According to hybrid DFT (HSE06), orthorhombic BaSrRhH<sub>5</sub> (space group No. 44) has a mixing enthalpy with respect to I4mm Sr<sub>2</sub>RhH<sub>5</sub> and I4mm Ba<sub>2</sub>RhH<sub>5</sub> of 11.05 meV per atom.